First-principles data

## (111)-oriented aluminum with 1.2 × 10¹⁴ bromine atoms/cm² added to its bare surface, recoil ejection of Br from the surface, topmost Br, bonded to 1 surface Al atom, initial velocity along the outward normal, 0.83 nm² supercell, T = 0 K
r²SCAN molecular dynamics results
remark: not checked against measurements
estimated residual outward kinetic energy of BrAl after escape, for a recoil energy of 3.66 eV: 0.11 eV
estimated residual outward kinetic energy of BrAl after escape, for a recoil energy of 4.298 eV: 0.60 eV
estimated residual outward kinetic energy of BrAl after escape, for a recoil energy of 4.597 eV: 0.55 eV